{"compound": "NaGaO2", "space_group": "Pna21", "system": "temperature: 300, carriers: electrons, doping: 19", "method": "DFT (r2SCAN)", "second-best-axis μn at room temperature computed with AMSET [cm² V⁻¹ s⁻¹]": 71, "Fröhlich scattering fraction for electrons in the impurity-free crystal at room temperature [%]": 72, "1/τ_POP (electrons, pure crystal, 300 K) [per ps]": 45.9, "μn from AMSET at room temperature and 10¹⁹ electrons/cm³ [cm² V⁻¹ s⁻¹]": 66, "electrical conductivity σ calculated with AMSET for 10¹⁹ cm⁻³ electron doping at room temperature [S/cm]": 105, "maximum n-type power factor along the best axis at room temperature (AMSET) [μW/(cm K²)]": 3.0}